{"formula": "trigonal ordered PtS₀.₂₅Se₁.₇₅", "sg": "P3m1", "case": "Rh_Pt defect (site 4 of 4), site fraction 1/12", "xc": "r²SCAN+D3(BJ)", "electronic DOS in a window of about ±0.4 eV centered on the Fermi energy [states/eV per atom]": 0.154}
{"formula": "antiperovskite Cu₄N", "xc": "r²SCAN", "electronic DOS in a window of about ±0.4 eV centered on the Fermi energy [states/eV per atom]": 0.331}
{"formula": "SrPt4B", "sg": "P6/mmm", "case": "neutral Pt vacancy (13-fold site), 36-atom cell", "xc": "HSE12s", "electronic DOS in a window of about ±0.4 eV centered on the Fermi energy [states/eV per atom]": 0.325}
{"formula": "rhombohedral Ti₄TaV₃C₄", "sg": "R3m", "xc": "r²SCAN+SOC", "electronic DOS in a window of about ±0.4 eV centered on the Fermi energy [states/eV per atom]": 0.748}